Computed values

PBEsol predicts that a substitutional Cd impurity at the In site (Cd(In)) in MgAg2InF7 weberite (1 in 4) has an energy of substitution of 2.2 eV.
AM05 gives Pb substituting for Ga (site 2 of 5) in Ga5As4Sb (space group Cm) (1 in 15) (remark: doubtful: it includes the strain energy of another functional's geometry) an energy of substitution of 1.4 eV.
PET-OMat-S (machine-learned potential) predicts that a substitutional Y impurity at the Mg site (Y(Mg)) in MgCdZnO3 (space group C2/m) (1 in 6) has an energy of substitution of -1.8 eV.
PET-OMat-S (machine-learned potential) gives a substitutional Al impurity at the Zn site (Al(Zn)) (site 5 of 5) in Mg3Zn5S7Se (space group P3m1) (1 in 15) an energy of substitution of 0.2 eV.
PBEsol predicts that Al substituting for Nb (7-fold site) in Nb5Se4 (space group I4/m) (1 in 15) has an energy of substitution of 1.4 eV.
r2SCAN gives a substitutional Ir impurity at the Co site (Ir(Co)) in CsCl-type CoFe (1 in 16) an energy of substitution of 0.2 eV.
r2SCAN gives a substitutional Si impurity at the Hf site (Si(Hf)) in cotunnite HfO2 (space group Pnma) (1 in 16) (remark: doubtful) an energy of substitution of 4.0 eV.
r2SCAN gives a substitutional As impurity at the Te site (As(Te)) in Ga2Se2Te (space group I4_1md) (1 in 6) an energy of substitution of 1.3 eV.
PET-OMat-S (machine-learned potential) gives a substitutional Se impurity at the Te site (Se(Te)) in Sc3As2Te (space group P6_3/mmc) (1 in 8) an energy of substitution of -0.7 eV.
PBEsol predicts that a substitutional Al impurity at the Hg site (Al(Hg)) in HgZn4SeTe4 (space group R3m) (1 in 4) has an energy of substitution of 0.0 eV.
PBEsol+D3(BJ) predicts that a substitutional As impurity at the Se site (As(Se)) in CdHg2S2Se (space group Cmc2_1) (1 in 6) (remark: doubtful: it includes the strain energy of another functional's geometry) has an energy of substitution of 1.8 eV.
vdW-DF2 predicts that a substitutional Sn impurity at the Mo site (Sn(Mo)) in Ba2YMoO6 (space group Fm-3m) (1 in 4) (remark: doubtful: it includes the strain energy of another functional's geometry) has an energy of substitution of 1.4 eV.